Calculated properties

LiTaN2 (space group I-42d) by hybrid DFT (HSE06) (remark: without LO-TO splitting) → highest-frequency Γ mode without LO–TO splitting 952 cm⁻¹